Crystal & Space group & Case & Theory & Valence band maximum below the vacuum level [eV] \\
\hline
ordered HgSe$_{0.5}$Te$_{0.5}$ (100) surface & Pmn2$_1$ & t$_{film}$ = 4.5 Å & LAK & 5.29 \\